Ba2YAlSe5 in P-1 by r2SCAN+rVV10 => mh* (5° from c*) 0.37 m_e, effective mass of holes at 21° to the ac-plane normal 2.1 m_e, hole eff. mass (8° from a) 2.4 m_e
Ba3CaS4 in P4/mmm by r2SCAN+rVV10 => hole effective mass in the ab plane 1.0 m_e, mh* along c 0.75 m_e